Calculated properties

| Crystal | System | Functional | Remark | Result |
|---|---|---|---|---|
| w-AlN | nearest-neighbor S_N–Zn_Al pair, charge 0, atom: Zn with 3 N at 1.97 to 1.98 Å and 1 S at 2.25 Å, part of the defect | r²SCAN | - | Zn Bader charge q (ground state) 1.02 e |
| amorphous TiB2 with one Ti atom replaced by Zn | unweighted average over sites | r²SCAN | a learned potential made the glass | q_Bader(Zn) 0.44 e; volume enclosed by the zero-flux surfaces around Zn 11.7 Å³; Zn magmom 0 μ_B; shortest interatomic distance from Zn 2.22 Å |
| zinc-blende ZnS | S_Zn defect, charge +2, atom: Zn with 3 S at 2.25 to 2.26 Å, 2.9 Å from the defect | r²SCAN | - | Zn Bader charge q (ground state) 0.92 e; Zn Bader charge variation ΔQ with respect to the perfect lattice -0.02 e |
| monoclinic Ga2O3 | nearest-neighbor S_O–Zn_Ga pair, charge +3, on the Ga site with 6 O at 1.94 to 2.08 Å and the O site with 4 Ga at 1.87 to 2.07 Å, atom: Zn with 4 O at 1.86 to 2.23 Å and 1 S at 2.31 Å, part of the defect | r²SCAN | - | Zn Bader charge q (ground state) 1.26 e |
| an extra Zn atom in amorphous Cu50Ta50 | relaxed from the largest voids, mean over sites | r²SCAN | a learned potential made the glass | Bader charge of Zn at its equilibrium site -0.20 e; atomic volume of Zn at its relaxed site from Bader analysis 13.1 Å³; μ(Zn) at the equilibrium site 0 μ_B; dNN of Zn at its relaxed site 2.34 Å |